Calculated properties

| formula | symmetry | case | functional | remark | result |
|---|---|---|---|---|---|
| AlSb:Si (F-43m, N_Si = 5.4×10²⁰ cm⁻³, 3.12% of Al sites) | - | ordered neutral dopants, r2SCAN+rVV10 lattice parameters of the pristine host, spin-orbit coupling neglected | LAK on r²SCAN geometries | not checked against measurements; its carriers are neither clearly free nor bound | EV(doped) − EV(undoped) with the host cores aligned -0.025 eV; remaining spectral weight at the top of the valence band 99 %; Si share of the VB edge 0.4 %; valence-band-edge spin splitting ΔEv (minority − majority) 0.004 eV |
| α-cristobalite SiO2(101) surface with 4.9 single silanol groups/nm² | - | reaction O-Sn(NMe2)(OH)2* + H2O → O-Sn(OH)3* + HNMe2 (co-reactant's ligand exchange; following O-H* + Sn(NMe2)4 → O-Sn(NMe2)3* + HNMe2 and then O-Sn(NMe2)3* + H2O → O-Sn(NMe2)2(OH)* + HNMe2 and then O-Sn(NMe2)2(OH)* + H2O → O-Sn(NMe2)(OH)2* + HNMe2; the grafted Sn is bonded to one O of the surface), 1.63 nm² supercell | transition-state theory on HSE06-D3(BJ)//r²SCAN+rVV10 with a CCSD(T) cluster correction | r2SCAN+rVV10 missed its lab check on barriers; the products lie above the transition state | decadic logarithm of the unimolecular rate constant (s⁻¹) for reaction of the adsorbed complex at 400 °C 10.8 |
| CdSe:Ga (wurtzite, P63mc) with Ga_Cd on 6.25% of the Cd sublattice, 1.1×10²¹ cm⁻³ | - | ordered neutral dopants, r2SCAN+rVV10 lattice parameters of the pristine host, spin-orbit coupling neglected | TASK on r²SCAN geometries | not checked against measurements; its carriers are neither clearly free nor bound; the conduction band edge is ill-defined | doping-induced shift of the lowest level of the split conduction band edge -0.417 eV; spectral weight of the lowest level of the split conduction band edge 73 %; doping-induced energy shift of the second level from the bottom of the split CB edge manifold 0.611 eV; spectral weight carried by the second-lowest level arising from the conduction-band-edge splitting 24 % |
| tetragonal STO | - | Ru(Ti), charge -1, spin 1/2, about C4h symmetry, nucleus: O with 1 Ti at 1.84 Å, 1 Ru at 2.03 Å and 4 Sr at 2.75 to 2.78 Å, 2.03 Å from the atom with the most spin, mean of 2 alike | HSE06 hybrid DFT | some of the distortion may be the host's own | smallest-magnitude principal value of the ¹⁷O hyperfine tensor 0.06 MHz; intermediate-magnitude principal value of the ¹⁷O hyperfine tensor 0.06 MHz; largest-magnitude principal value of the ¹⁷O hyperfine tensor 1.93 MHz; core-polarization contribution to the ¹⁷O isotropic hyperfine coupling constant -0.22 MHz |
| chlorinated rutile TiO2(110), with 2.6 terminal Cl and 2.6 bridging Cl per nm² | - | surface Ti atom (bonded to 5 O, and to O of the adsorbate; 2.5 Å below the adsorbate-free surface's top heavy atom) beside intact adsorbed EtOH, adsorption density 0.87 nm⁻² | r²SCAN on r²SCAN+rVV10 geometries | - | ground-state partial charge on Ti from Bader analysis 2.34 e |
| clean Pd(111) surface | - | surface Pd atom (bonded to 9 Pd, and to O of the adsorbate; level with the adsorbate-free surface's top heavy atom) beside intact adsorbed acetylacetone (enol), adsorption density 0.95 nm⁻² | r²SCAN ΔSCF on r²SCAN+rVV10 geometries | its lab check passed, but had no case like this | BE(Pd 3d5/2) relative to the Fermi edge with single-line experimental calibration 335.11 eV; Pd 3d5/2 CLS relative to the substrate component 0.03 eV; ΔBE_initial(Pd 3d5/2) vs. substrate peak -0.01 eV; final-state component of the Pd 3d5/2 CLS (referenced to the substrate line) 0.04 eV |
| Al2O3/GaN(0001) | - | O atom (bonded to 2 Al at 1.80 to 1.87 Å and 1 Ga at 1.84 Å; 2.9 Å from the defect's centre; 0.7 Å into the amorphous Al2O3 from the interface at the Ga face (0001) of GaN) at an O vacancy with added 2 H (charge 0; 0.7 Å into the amorphous Al2O3 from the interface at the Ga face (0001) of GaN) in a stack | PBEsol ΔSCF on HSE06 geometries | atoms' shifts narrowly missed their lab check; one small model of the interface; the glass has partly ordered | change in the same atom's O 1s binding energy on introducing the defect 0.06 eV; initial-state O 1s binding energy shift relative to the same atom in the defect-free structure 0.08 eV; ΔEB^final(O 1s), screening term only, vs. the same atom without the defect -0.02 eV |
| O-vacancy center near the dielectric/semiconductor interface of HfO2/SiO2/s-Si0.75Ge0.25(001) (strained to Si) | - | 1.2 Å into the amorphous SiO2 from interface 1, the upper (001) face of Si0.75Ge0.25 against SiO2, total charge 0, reaction: Si-Si + H2O → Si-OH + H-Si | HSE06 hybrid DFT | one path at one site in one model; may include a change elsewhere in the stack; not checked against measurements | forward reaction barrier 0.57 eV; activation energy for the reverse reaction, Ea,r 2.63 eV; ΔE = E_final − E_initial -2.06 eV |
| β-Si3N4(0001) with NH2 and NH coverages of 6.0 and 6.0 nm⁻² | - | etch step (*N)ZrF3 + HF(g) → *NH + ZrF4(g) (HF breaking the last Zr-N back bond; once the site has reacted with 2 HF; Zr in place of the reacting Si atom; the site also has a dative bond to *NH2), 1.50 nm² surface cell | r²SCAN+rVV10 | this method missed its lab check on barriers | forward barrier from the adsorbed state 1.04 eV |
| a-In–Ga–Zn–O with cation ratio In:Ga:Zn = 1:2:1 | - | O atom (bonded to 1 In, 2 Ga and 1 Zn; 2.51 Å from the defect) at an O vacancy with one H 3.5 Å away (charge -1; as H on metal; the missing O was bonded to 1 In and 2 Ga; the metals nearest to the vacant site are In at 1.5 Å, Ga at 1.7 Å, In at 2.6 Å, Ga at 2.9 Å and Ga at 3.2 Å) | r2SCAN meta-GGA | not checked against measurements; a learned potential made the glass; metals trap two of the electrons, and in HSE06 such forms are almost never as stable as charge +1; without the cell's charged background, about 0.2 eV higher per unit of positive charge; with the core hole its sign may differ | O 1s XPS binding energy shift (initial-state approximation) referenced to the mean of all O sites in the defect-free film 0.02 eV; change in the atom's initial-state O 1s binding energy on introducing the defect -0.08 eV |
| initially bare Al(110), then modified (added F: 6.7 per nm²) | - | recoil ejection of AlF from the surface, kick along the outward normal to the group AlF as a whole with ligands that it shared with its neighbours, which has 7 Al-Al and 1 F-Al bonds to the surface and whose Al lies 3.85 Å below the highest atom, 0.90 nm² cell at 0 K, one trajectory after a recoil of 4.446 eV | r²SCAN molecular dynamics | - | Δz of AlF at 226.79 fs 3.52 Å; Δz of AlF at 295.44 fs 4.00 Å; Δz of AlF at 383.71 fs 4.50 Å; Δz of AlF at 485.05 fs 5.01 Å; Δz of AlF at 576.58 fs 5.51 Å |
| clean (10-10) surface of AlN | - | C atom (bonded to O and Mo, and to N of the surface; C-O 1.33 Å, C-Mo 2.22 Å, C-surface N 1.35 Å) of intact adsorbed Mo(CO)6, adsorption density 1.08 nm⁻² | PBEsol ΔSCF on r²SCAN+rVV10 geometries | its lab check passed, but had no case like this; a bond of the surface opens; less sure, as electrons probably drifted into a level that the hole pulls down | C 1s binding energy (referenced to the vacuum level of the adsorbate-free surface, calibrated to one measured line) 290.94 eV |
| bare Mo(110) | - | W atom (in Cl2W; bonded to 2 Cl, and to 4 Mo of the surface) of reacted WCl6 (split into Cl2W (on Mo) and 4 × Cl (on Mo)), coverage 0.89 per nm² | r²SCAN ΔSCF on r²SCAN+rVV10 geometries | its lab check passed, but had no case like this; its calibration, in a metal, may not carry over; other products may be lower; less sure for a transition metal in a compound | BE(W 4f7/2) relative to the Fermi edge with single-line experimental calibration 31.15 eV |
| clean Ge(111)-2×2 adatom surface | - | neutral S atom on Ge's site, 1.66 nm² surface cell | rev-vdW-DF2//r²SCAN+rVV10 | r2SCAN+rVV10 missed its lab check; includes a rearrangement of the surface | ΔE_seg from atomic layer 6 to an adatom-capped site of atomic layer 1 (top layer = 1), negative if favourable -1.42 eV; energy change on moving the atom from the sixth layer to the second layer -1.53 eV |
| gaseous Pt(CH3)3Cp | - | 10 Pa partial pressure, N2 buffer gas at 100 Pa | unimolecular rate theory on CCSD(T)//PBE0-D3(BJ) | the same calculation in ωB97M-V missed its lab check on main-group rates; faster routes may be missing | log10 of the upper limit to the total single-step unimolecular decomposition rate in s⁻¹ at 300 °C -1.7; log10 of the upper limit to the total single-step unimolecular decomposition rate in s⁻¹ at 400 °C 1.3 |
| amorphous In-Ga-Zn oxide (In:Ga:Zn = 1:4:1) | - | Ga atom (neighbours O at 1.86, 1.87 and 1.88 Å; H at 1.58 Å; nearest metal Ga at 3.03 Å; 1.58 Å from the defect) at an O vacancy holding one H (charge -1; as H on metal; the missing O was bonded to 1 In and 2 Ga; nearest metals Ga at 1.8 Å, Ga at 2.0 Å, In at 2.5 Å, Zn at 3.3 Å and Ga at 3.4 Å) | LAK ΔSCF on r²SCAN geometries | not checked against measurements; a learned potential made the glass; it may ionize in a larger cell; metals trap two of the electrons, and in HSE06 such forms are almost never as stable as charge +1; without the cell's charged background, about 0.2 eV higher per unit of positive charge | Ga 2p binding energy relative to the average for gallium in the defect-free film 0.14 eV |
| zinc-blende GaP | F-43m | Si on Ga's site next to Te on P's site, charge +1, spin 1/2, about C3v symmetry, nucleus: P with 4 Ga at 2.36 to 2.37 Å, 5.88 Å from the atom with the most spin, mean of 6 alike | PBEsol on HSE06 geometries | this charge is never the stable one | integrated spin magnetization in the atom's Voronoi volume 0.006 electrons |
| Si–H bond-breaking reaction of Si(GeH3)3–H, a cluster model for SiGe, with NH2O⁻(aq) | - | extra explicit waters: 3, etchant: 1 M, mechanism: associative | B3LYP-D4/C-PCM | this method missed its lab check | Gibbs free energy at 25 °C of the upper point relative to the lower point (points taken from the ωB97M-V barrier) 85.7 kJ mol⁻¹ |
| amorphous phase of In2O3 | - | reaction In-O + NH3 → In-NH2 + H-O of one molecule with one In-O bond, one representative scissile bond (2.24 Å), attacked In centre bound to 6 O, leaving-group O bound to 4 In at 99°, 100° and 103° to the scissile bond | r²SCAN+rVV10 | a learned potential made the glass; other bonds change too; the attacked bond doesn't fully break; includes a lasting rearrangement of the glass | ZPVE contribution to the reaction energy ΔEr (w.r.t. the gas-phase reactant and guest-free glass) 0.11 eV |
| saddle point for the gas-phase CrO2Cl2 + NH3 → Cr(NH2O)(OH)Cl2 addition | - | triplet-state reaction, step 1 out of 2 | ωB97X-D3(BJ) | - | r_H–N (bond cleaved in the reaction) 1.02 Å; Mayer bond order of the H–N bond broken in the reaction 0.93; H–O separation for the bond created by the reaction 2.27 Å; Mayer bond order of the H–O bond formed in the reaction 0.00; N–O separation for the bond created by the reaction 3.88 Å; Mayer bond order of the N–O bond formed in the reaction 0.00 |
| amorphous phase of As2Se3 | - | reaction As-As + H2 → As-H + H-As of one molecule with one As-As bond, one 2.54 Å site chosen for a low transition-state energy, attacked As having 2 Se and 1 As nearest neighbours, leaving As having 2 Se and 1 As, at angles of 84° and 99° to the bond | transition-state theory on r²SCAN+rVV10 | not checked against measurements; a learned potential made the glass; other bonds change too; rough, as the saddle's unstable mode wasn't resolved; the gap nearly closes, so one determinant may be unreliable; no tunnelling or back reaction | base-10 logarithm of the ZPE-inclusive rate prefactor in s⁻¹ at 900 °C 11.8 |
| Ti (titanium) | P6_3/mmc, hexagonal | Cl(i), energetically favored site, chlorine surrounded by 6 Ti, supplied by HCl decomposition giving off H2 | r2SCAN meta-GGA | not checked against measurements | solution energy without ZPE correction 0.30 eV; heat of solution with zero-point correction 0.32 eV |
| Al3Ni2 | P-3m1, trigonal | Ni2Al3-type (D5₁₃), [10-10] uniaxial-stress tension | r2SCAN meta-GGA | - | Ni-Al bond length (most elongated bond of this type) under a tensile strain of 0% 2.417 Å; Ni-Al bond length (most elongated bond of this type) under a tensile strain of 1% 2.437 Å; Ni-Al bond length (most elongated bond of this type) under a tensile strain of 2.5% 2.466 Å; Ni-Al bond length (most elongated bond of this type) under a tensile strain of 5% 2.517 Å; Ni-Al bond length (most elongated bond of this type) under a tensile strain of 7.5% 2.568 Å; Ni-Al bond length (most elongated bond of this type) under a tensile strain of 10% 2.619 Å |
| gaseous Hf(SiH3)(NMe2)3 | - | name: tris(dimethylamido)(silyl)hafnium | binary-encounter-Bethe (BEB) theory on G0W0 levels//ωB97X-D3(BJ) | not checked against measurements | electron-impact total ionization cross section (TICS) at 10 eV 1.17 Å²; electron-impact total ionization cross section (TICS) at 12 eV 3.04 Å²; electron-impact total ionization cross section (TICS) at 15 eV 7.06 Å²; electron-impact total ionization cross section (TICS) at 20 eV 15.2 Å²; electron-impact total ionization cross section (TICS) at 30 eV 26.4 Å²; electron-impact total ionization cross section (TICS) at 50 eV 34.8 Å² |
| cleavage of the ring–SiI3 bond in cyclo[CH(SiI3)CHCHCHCH]*, giving (Cp)* and SiI3*, on the (110) face of the tetragonal phase of MoSi2 terminated by Mo/Si | - | - | rev-vdW-DF2 | not checked against measurements | reaction energy at infinite separation of the adsorbed species -0.94 eV |
| As monovacancy near the interface of HfO2-capped, In-terminated InAs(001) | - | 8.1 Å deep in InAs, measured from interface 1 (upper cation-terminated (001) face of InAs against HfO2), 4 In neighbours | HISS | one site in one model; one charge is only metastable; includes a wider rearrangement of the stack; not converged with the cell's size; the same calculation in HSE06 missed its lab check | energy of the -1/-3 transition level relative to the valence-band edge of InAs 1.28 eV; energy of the -2/-3 transition level relative to the valence-band edge of InAs 1.13 eV |
| In-Ga-O in the amorphous phase (In:Ga at. ratio 2:1) | - | Ga atom (neighbours O at 1.83, 1.90 and 1.92 Å; H at 1.59 Å; nearest metal In at 3.18 Å; 1.59 Å from the defect) at an O vacancy holding two H (charge +2; as one H on metal and a hydroxyl; the missing O was bonded to 1 In and 2 Ga; nearest metals Ga at 2.0 Å, Ga at 2.1 Å, In at 2.4 Å, In at 3.0 Å and Ga at 3.7 Å) | HSE06 on r²SCAN geometries | such values missed their lab check; a learned potential made the glass; the sign means little, as η is near 1 | ⁷¹Ga C_Q -21.0 MHz; EFG asymmetry parameter η 0.98 |
| reaction Ni(acac)2* → Ni(acac)* + acac* on Ni/Si-terminated NiSi(111) precovered with 5.2 Cl per nm² | - | 1.54 nm² cell, acac: acetylacetonate | harmonic transition-state theory on r²SCAN+rVV10//rev-vdW-DF2 | the same calculation in rev-vdW-DF2 missed its lab check on clean surfaces' barriers; the layer rearranges into a higher form than its reference, and a lower one may exist; the search may have missed a lower arrangement of the layer; a lower path may have been missed; the saddle is mainly another motion than the bond's breaking; may be too fast, as any rise to the separated fragments isn't counted; DFT didn't follow the whole path | log10 of the forward rate constant in s⁻¹ at 200 °C 9.2; log10 of the forward rate constant in s⁻¹ at 300 °C 9.9; log10 of the forward rate constant in s⁻¹ at 400 °C 10.5 |
| Se-doped β-Ga2O3 (C2/m, 5.56% of O sites substituted, 3.2×10²¹ cm⁻³) | - | supercell with periodic neutral dopants, site neighbouring 3 Ga with 1 at tetrahedral sites, lattice constants from r2SCAN for the undoped host, no spin-orbit | r2SCAN meta-GGA | not checked against measurements; the valence band edge is ill-defined | calculated mean energy of the third-lowest impurity band in the gap (above the valence band edge) 0.99 eV; calculated bottom of the third-lowest impurity band in the gap (above the valence band edge) 0.83 eV; calculated top of the third-lowest impurity band in the gap (above the valence band edge) 1.24 eV; filling of the third-lowest impurity band in the gap 100 %; share on Se of the third-lowest impurity band in the gap 39 %; share on Se's neighbors of the third-lowest impurity band in the gap 9 % |
| Rh (rhodium metal) | Fm-3m, cubic | randomly distributed W_Rh substitutional defects, c = 12.0/100 per lattice site | r²SCAN on PBEsol geometries | - | Fermi-level DOS per atom 1.0 states/(eV atom) |
| interstitial H near the interface of orthorhombic Hf0.5Zr0.5O2(100) on amorphous Al2O3 | - | 6.5 Å into the orthorhombic Hf0.5Zr0.5O2 from interface 1, bonded to 1 O at charge +1, bonded to 1 Hf + 1 Zr at charge -1 | HISS | one site in one model; its depth differs with its charge; the same calculation in HSE06 missed its lab check | defect charge transition energy (+1/-1) above the valence band edge of orthorhombic Hf0.5Zr0.5O2 4.67 eV |
| SiH2Cl2* → SiH2Cl* + Cl* over Si-terminated NbSi2(10-12) in the presence of 3.9 N(CH3)2 per nm² | - | surface cell area 1.53 nm² | harmonic transition-state theory on optB88-vdW//rev-vdW-DF2 | the same calculation in rev-vdW-DF2 missed its lab check on clean surfaces' barriers; the barrier may be far too high, as the path may not begin at the reactant's lowest pose; the layer rearranges into a higher form than its reference, and a lower one may exist; getting through the layer probably has a higher barrier; the saddle is mainly another motion than the bond's breaking; further bonds break past the saddle | log₁₀ of the reaction probability per gas-surface collision at 300 °C, without blocking by the layer -5.2 |